Computed values

Q: What does binary-encounter-Bethe (BEB) theory on G0W0 levels//ωB97X-D3(BJ) give for gaseous VF5 (name: vanadium pentafluoride) (remark: not checked against measurements)?
A: The electron-impact ionization rate coefficient (Maxwellian electrons, kT = 2 eV) is 1.7e-17 m³/s, the electron-impact ionization rate coefficient (Maxwellian electrons, kT = 3 eV) is 3.3e-16 m³/s, the electron-impact ionization rate coefficient (Maxwellian electrons, kT = 5 eV) is 4.2e-15 m³/s and the electron-impact ionization rate coefficient (Maxwellian electrons, kT = 10 eV) is 3.5e-14 m³/s.

Task: estimate the r²SCAN result for Co at the coincidence boundary between Mo (110) and Ti (0001) (one solute atom per 1.05 nm², matched at 15:14 surface cells, rotated by 0.4°, Ti strained by 1.4% and -0.6%) (remark: this method missed its lab check; an idealized interface, with no sites tried inside the Ti; the partner has distorted; the host has moments that may be an artifact).
Answer: Rice-Wang change in the work of separation per solute atom (negative if embrittling) (solute on the Ti fracture surface) 1.27 eV and change in the work of separation per area (solute on the Ti fracture surface) 0.19 J/m²

Task: estimate the harmonic transition-state theory on RPBE//rev-vdW-DF2 result for cleavage of SiH2I2* into SiHI2* + H* on a TaSi2(10-12) slab terminated by Si and pre-covered by 7.9 CH3O per nm² (1.53 nm² cell) (remark: the surface itself rearranges; the layer rearranges into a lower form than its reference; an adsorbed state may be short-lived; it may split as it lands; the layer has a lower arrangement that the search missed; counts from the reactant's rearranged layer; the top may be too high, as its layer is in a higher form than the reactant's; the search may have missed a lower arrangement of the layer; may include a further rebuilding of the surface; the reactant is unbound in this method, so this means little).
Answer: log10 of the forward rate constant in s⁻¹ (200 °C) -15.9, log10 of the forward rate constant in s⁻¹ (300 °C) -11.0 and log10 of the forward rate constant in s⁻¹ (400 °C) -7.5

Q: What does r²SCAN give for an In atom (bonded to 4 O; to 5 O without the defect; 3.31 Å from the defect) at interstitial H (charge +1; as a hydroxyl; nearest metals Zn at 2.3 Å, Zn at 2.4 Å, Zn at 2.5 Å, Zn at 2.8 Å and In at 3.3 Å) in amorphous In-Zn-O with In:Zn = 1:3 (remark: such values missed their lab check, which had only other elements; a learned potential made the glass; includes a lasting rearrangement of the glass)?
A: The quadrupole coupling C_Q of ¹¹⁵In is -241 MHz and the field-gradient asymmetry η is 0.80.

Task: estimate the r²SCAN result for a free-standing 0.71 nm thick (111) film of gold (Au) (Fm-3m) (3 atomic layers, with 6.8 F atoms/nm² adsorbed in an ordered layer on the top face, 300 K, current along [1-21]) (remark: not checked against measurements).
Answer: ballistic conductance per width 6.68 G₀/nm, ballistic conductance per cross-sectional area 0.724 ×10¹⁵ S/m², ratio to the bulk's ballistic conductance per area 0.836, ratio to the bulk's conductivity (at the same constant relaxation time) 0.705 and ratio to the clean film's ballistic conductance (along the same crystal direction) 0.805

Q: What does HSE06-D3(BJ)//r²SCAN+rVV10 give for the reaction F* + H* → HF(g) (recombinative desorption) at the two atoms of one dimer (Ge-F and Ge-H) on otherwise H-terminated Ge(001)-(2×1) (2.56 nm² cell) (remark: not checked against measurements)?
A: The reaction energy (to the separated products) is 1.63 eV, the reaction energy (to the adsorbed products, before desorption) is 1.36 eV and the desorption energy of the gaseous product is 0.27 eV.

Q: What does harmonic transition-state theory on rev-vdW-DF2 give for the reaction Ru(acac)2* → Ru(acac)* + acac* on Al-terminated RuAl(100) precovered with 7.4 Al per nm² (1.61 nm² cell, acac: acetylacetonate) (remark: this method missed its lab check on clean surfaces' barriers)?
A: The log10 of the forward rate constant in s⁻¹ (200 °C) is 9.8, the log10 of the forward rate constant in s⁻¹ (300 °C) is 10.6 and the log10 of the forward rate constant in s⁻¹ (400 °C) is 11.1.

Q: What does ωB97M-V//ωB97X-D3(BJ) give for the reactant complex (RC) for the ligand-exchange reaction SiH2F2 + BH3 → SiH3F + BH2F in the gas phase (singlet) (remark: not checked against measurements)?
A: The enthalpy at 298 K relative to the separated reactants is -59.8 kJ/mol.

Q: What does r²SCAN give for Si diffusion along the Σ19 (116)[1-10] symmetric tilt grain boundary in bcc W (remark: this method missed its lab check)?
A: The energy of the substitutional Si above the most stable state of Si there is 0.00 eV, the energy of the pair of substitutional Si and a vacancy on W sites above the most stable state of Si there is 0.94 eV and the energy of the Si interstitial or interstitialcy above the most stable state of Si there is 0.45 eV.

Task: estimate the ωB97M-V/C-PCM//B3LYP-D4 result for the aqueous cleavage of the Sn-O bond of Sn(OH)3-OZn(OH)(H2O)2 (a cluster model of an oxide of In, Ga, Zn or Sn, such as IGZO or ITO) by oxalic acid (3 further explicit waters, etchant at 1 mol/L, an alternative to the lowest path found, a path on which the metal first binds the new group) (remark: this method missed its lab check; the metal has fewer neighbors than in many solids, so may react far more easily than its film; the metal may hold too few waters; ωB97M-V's barriers on metals are below measured ones; forms with a further bridge, which can be much lower, were left out).
Answer: Gibbs energy barrier at 25 °C (largest rise from the reactants or any minimum reached first) 49.9 kJ/mol

Task: estimate the HSE06 result for the (Si_Ga + V_Ga) complex in cubic gallium phosphide (charge 0, spin 1, about Cs symmetry, nucleus: P with 3 Ga at 2.35 Å, with the most spin, mean of 2 alike) (remark: the isotropic part lacks core polarization).
Answer: principal ³¹P hyperfine value (smallest in size) 128 MHz, principal ³¹P hyperfine value (middle in size) 131 MHz and principal ³¹P hyperfine value (largest in size) 436 MHz

Task: estimate the harmonic transition-state theory on r²SCAN+rVV10//rev-vdW-DF2 result for the reaction CH3CH2I* → CH2CH2I* + H* on Ru(0001) precovered with 1.9 chd per nm² (1.59 nm² cell, chd: 1,3-cyclohexadiene) (remark: the same calculation in rev-vdW-DF2 missed its lab check on clean surfaces' barriers; only an estimate, as no saddle converged; may be too fast, as any rise to the separated fragments isn't counted; a reactant or product has no intact minimum; further bonds break past the saddle).
Answer: log10 of the forward rate constant in s⁻¹ (200 °C) 3.9, log10 of the forward rate constant in s⁻¹ (300 °C) 5.4 and log10 of the forward rate constant in s⁻¹ (400 °C) 6.4

Task: estimate the rev-vdW-DF2 result for the band of the O-H stretch of hydrogen-bonded OH bonded to Hf (one mode per cell) at the reacting site before the step O-H* + HfCl4 → O-HfCl3* + HCl on amorphous HfO2 with 6.7 OH/nm² (1.2 nm² cell) (remark: such values missed their lab check in r2SCAN+rVV10; one small patch, and a learned potential made the glass).
Answer: harmonic wavenumber 3514 cm-1

Task: estimate the rev-vdW-DF2//r²SCAN+rVV10 result for the etch step (*Si)2(*SiH)Si• + HF(g) → (*Si)2(*SiH)SiF + H(g) (the dangling bond taking F from HF) on (2×1)-reconstructed Si(100) surface with each dimer atom capped by a single H (1.18 nm² cell) (remark: not checked against measurements).
Answer: reaction energy (from the separated reactants to the separated products) 0.30 eV

Q: What does optB88-vdW//rev-vdW-DF2 give for Mo((CH3)3CN)2(N(CH3)2)2 adsorbed on Mo(321) precovered with 7.8 H per nm² (1.67 nm² cell) (remark: the same calculation in rev-vdW-DF2 missed its lab check on clean surfaces)?
A: The adsorption energy (negative if bound) is -4.07 eV.

Task: estimate the r²SCAN result for the (Ta_Hf + H_i) complex in HZO (HfZrO4) (Pc) (net spin 0 μB at charge -2 and 1 μB at charge -3) (remark: such energies were too low in their lab check).
Answer: vertical photoionization energy (electron release from charge -3) 0.83 eV

Q: What does one-shot HSE06 on r²SCAN+rVV10 orbitals and geometries give for a free-standing (100) slab of polar orthorhombic (Pca21) Hf0.5Zr0.5O2 with 6 cation layers (polar axis c, Hf and Zr in alternate planes, 1×2 cell, bare, doped with 1 Ba for Hf and 1 O vacancy per 51 Å² cell, dopants in the outermost cation layer at the face with the lower vacuum level before doping) (remark: the same calculation in r2SCAN+rVV10 missed its lab check)?
A: The segregation energy from the film's middle (negative if favorable) is -2.758 eV per Ba.

Q: What does LDA give for Sr5Ti4O13 in the Ruddlesden-Popper structure with lanthanum on strontium sites and aluminum on titanium sites (1 La and 1 Al in 2 formula units) (lowest arrangement found, stress-free, space group C2, the ideal Ruddlesden-Popper cell's axes a ≤ b) (remark: the same calculation in PBEsol on the r2SCAN+rVV10 structure missed its lab check; its symmetry isn't settled)?
A: The optical permittivity along a is 5.64, the optical permittivity along b is 5.59 and the optical permittivity along c is 5.44.

Q: What does rev-vdW-DF2 give for the reaction Ir(EtCp)(chd)* → Ir(chd)* + (EtCp)* on Ir(211) precovered with 1.6 (EtCp) per nm² (1.82 nm² cell, chd: 1,3-cyclohexadiene) (remark: this method missed its lab check on clean surfaces' barriers; the barrier may be far too high, as the path may not begin at the reactant's lowest pose; it binds differently on the clean surface)?
A: The energy of the transition state less that on the clean surface, both relative to the gas is 2.64 eV.

Task: estimate the r²SCAN on HSE06 geometries result for the (Mn_Ga + V_N) complex in wurtzite gallium nitride (P63mc) (charge -1, spin 2, about C1 symmetry, nucleus: Ga with 3 N at 1.96 to 2.00 Å, 2.82 Å from the atom with the most spin) (remark: may be spin-contaminated; the isotropic part lacks core polarization; in a test radical the isotropic part was over 25% off the all-electron value).
Answer: isotropic ⁶⁹Ga hyperfine coupling a -72.3 MHz and axial ⁶⁹Ga hyperfine coupling b (A∥ = a + 2b) -3.11 MHz

Q: What does r²SCAN+rVV10 give for an m-ZrO2 (-111) slab in vacuum (P21/c, 6 cation layers) (bare, doped with 2 Dy for Zr and 1 O vacancy per 44 Å² cell, dopants in the outermost cation layer) (remark: not checked against measurements)?
A: The mean effective coordination number of Dy is 5.4, the mean bond length of Dy is 2.253 Å, the mean Bader charge of Dy is 2.11 e, the shortest distance from Dy to Dy is 3.51 Å, the shortest distance from Dy to O vacancy is 2.15 Å and the mean change in the bond vectors far from the dopants is 0.00 Å.

Task: estimate the B3LYP-D4/C-PCM result for the fourth transition state in the aqueous oxidation of the In-N bond of InCl2(H2O)-NH2 (a cluster model of InN) by Br2 (3 further explicit waters, etchant at 1 mol/L, multistep oxidation; at this point: In-N breaks).
Answer: In-N distance (bond to the leaving group) 3.091 Å and magnitude of the imaginary frequency 78 cm-1

Q: What does r²SCAN+rVV10//rev-vdW-DF2 give for Al(C2H5)2I on the (001) face of Al/Cu-terminated η2-CuAl in the b < c < a setting (remark: the same calculation in rev-vdW-DF2 missed its lab check on binding energies)?
A: The harmonic free energy of adsorption at 10 Pa (200 °C) is -0.66 eV, the harmonic free energy of adsorption at 10 Pa (300 °C) is -0.38 eV and the harmonic free energy of adsorption at 10 Pa (400 °C) is -0.10 eV.

Q: What does HSE06 give for Mo on Al's site near the interface of amorphous Al2O3 on amorphous InGaZnO4 (0.6 Å into the amorphous Al2O3 from interface 2, at a site bonded to 4 O) (remark: one site in one model; includes a wider rearrangement of the stack; not converged with the cell's size; an unsure charge correction; this method missed its lab check)?
A: The transition level above valence band of amorphous InGaZnO4 (+3/+2) is 2.57 eV, the transition level below conduction band of amorphous InGaZnO4 (+3/+2) is 0.06 eV, the transition level above valence band of amorphous Al2O3 (+3/+2) is 2.42 eV and the transition level below conduction band of amorphous Al2O3 (+3/+2) is 3.02 eV.